Compound; Space group; System; Theory; Remark; Result; observed
orthorhombic Ta2TiFe3As3; Amm2, #38; -; MGGAC; -; "density of states within about 0.4 eV of the Fermi level 0.636 states/eV per atom; spin polarisation near the Fermi level -3.89 %; largest spin moment on one atom 1.954 μB"; -
CuAu-type copper indium sulfide; -; sodium replacing indium (Na(In)), site fraction 1/8; r²SCAN+SOC; -; substitution energy 0.43 eV; -
monoclinic ordered Ga0.5Al0.5As0.25Sb0.75; Cm, #8; -; HSE; -; calculated gap between filled and empty levels 0.182 eV; -
monoclinic Ga2Al5GeSb8; C2, #5; middle one of the dopant pairs; r²SCAN+D3(BJ)-ATM; -; interaction energy of the pair (negative for attraction) -0.007 eV; -
rhombohedral Mg4Rh2AuCu; R-3m, #166; neutral magnesium vacancy defect (Vac(Mg)) (8-fold site), 32-atom host supercell; r²SCAN; -; density of states within about 0.4 eV of the Fermi level 0.351 states/eV per atom; -
triclinic Hf3CN2; P-1, #2; neutral nitrogen antisite on the carbon site (N(C)), 24-atom supercell, elemental reference states; optB88-vdW; doubtful: it includes the strain energy of another functional's geometry; defect formation energy -1.58 eV; -
Pt4Ni3Sn; I4/mmm; (100) surface, 9.7 Å film; AM05; -; net moment 0.23 μB/atom; -
monoclinic ordered Si0.5Ge0.5; Cm, #8; manganese replacing silicon (Mn(Si)) (next to 3 Ge and 1 Si), site fraction 1/18; DFT-LDA; doubtful: it includes the strain energy of another functional's geometry; substitution energy 2.55 eV; -
tetragonal NbNi2Si2; I4/mmm, #139; cobalt replacing nickel (Co(Ni)), site fraction 1/10; HSE; doubtful; substitution energy 0.21 eV; -
Li2O; Fm-3m; H substituting for O, 1 in 16; MACE-MPA-0 (machine-learned potential); -; substitution energy 4.77 eV; -
orthorhombic LuScS2Br2; Pmm2, #25; free-standing 2D crystal, 1L; rVV10; doubtful; electron affinity 4.63 eV; -
Sr2CoReO6; P21/c; -; HSE; "not the ground state; doubtful"; "calculated widest gap near the Fermi level 0.718 eV; calculated gap between filled and empty levels 0.718 eV; largest spin moment on one atom 2.713 μB"; -
(110)-oriented tetragonal NbRu3Ge2 surface; P4/mmm, #123; 10.6 Å thick; r²SCAN+D3(BJ)+SOC; -; density of states within about 0.2 eV of the Fermi level 0.401 states/eV per atom; -
cubic NaBaIrH6; F-43m, #216; cadmium replacing iridium (Cd(Ir)), site fraction 1/4; r²SCAN; -; "lattice constant a 7.816 Å; mean distance from the doped site to its 6 nearest neighbours 1.924 Å; change in volume per atom 1.216 %"; -
Y2H2BrI3; P3m1; neutral Li interstitial, 32-atom cell; DFT-LDA; -; "calculated widest gap near the Fermi level 2.724 eV; calculated gap between filled and empty levels 0.000 eV"; -
hexagonal ruthenium(III) iodide; P63/mcm, #193; neutral oxygen at an interstitial site (O(i)), supercell of 24 atoms, under iodine-rich conditions; vdW-DF-cx; doubtful: it includes the strain energy of another functional's geometry; defect formation energy -0.44 eV; -
(010)-oriented monoclinic trivanadium tetrasulfide surface; C2/m, #12; 4.8 Å thick; GGA-PBEsol; not the ground state; net moment 0.20 μB/atom; -
KNaCd2BiSb; Cm; -; GGA-PBEsol; -; volume 29.8 Å³/atom; -
BeZnSi2P4; I-4; In substituting for Zn, 1 in 5; r²SCAN+rVV10; doubtful: it includes the strain energy of another functional's geometry; substitution energy 1.53 eV; -
(100)-oriented tetragonal Y2NBi surface; P4/nmm, #129; 6.8 Å thick; HSEsol; doubtful: it includes the strain energy of another functional's geometry; surface energy 1.25 J/m2; -
ilmenite nickel titanate; -; -; PBEsol+U; not the ground state; largest spin moment on one atom 1.736 μB; ordered moment 2.25 μB (ilmenite, for Ni)
orthorhombic Cu2ZnAl2; Pmmn, #59; -; SevenNet-l3i5 (machine-learned potential); -; "shear modulus (Hill average) 29.59 GPa; Young's modulus (Hill average) 81.14 GPa; Poisson's ratio (Hill average) 0.371; longitudinal speed of sound in a polycrystal 5.107 km/s; transverse speed of sound in a polycrystal 2.313 km/s; elastic Debye temperature 316.3 K"; -
Ca2Cu2PAs; P-6m2; (11-20) surface, 8.1 Å film; r²SCAN; -; "mean distance to the nearest neighbour 2.475 Å; distance between the film's outermost nuclei 6.406 Å; shortest distance between two atoms 2.231 Å"; -
SrNi2F6; P-31m; (11-20) surface, 7.8 Å film; GGA-PBEsol; -; electron affinity 4.99 eV; -
CoPt2Al4; R-3m; (0001) surface, 20.3 Å film; OFR2; doubtful; work function 4.21 eV; -
(11-20)-oriented hexagonal TiPo surface; P63/mmc, #194; 7.4 Å thick; r²SCAN; -; density of states within about 0.4 eV of the Fermi level 0.912 states/eV per atom; -
Mg2Cd3HgS6; Cm; neutral S vacancy (next to 2 Cd, 1 Hg and 1 Mg), 36-atom cell; HSE; -; "calculated widest gap near the Fermi level 2.683 eV; calculated gap between filled and empty levels 2.683 eV"; -
V3CrSe8; R-3m; -; DFT-LDA; -; "density of states within about 0.4 eV of the Fermi level 0.775 states/eV per atom; largest spin moment on one atom 0.000 μB"; -
C14 Laves phase KNa2; -; neutral sodium antisite on the potassium site (Na(K)), 36-atom host supercell; r²SCAN; -; "mean outward shift of the defect site's first shell of neighbours -0.067 Å; largest shift of a host atom 0.076 Å"; -
Cd3Zn3S4Se2; P1; neutral Se interstitial, 36-atom cell; DSH; -; "calculated widest gap near the Fermi level 2.501 eV; calculated gap between filled and empty levels 2.501 eV"; -
(110)-oriented tetragonal RuIr8 surface; I4/mmm, #139; 17.2 Å thick; r²SCAN; -; work function 5.58 eV; -
tetragonal Sr3ReO6; I4/m, #87; -; r²SCAN; -; volume 14.7 Å³/atom; -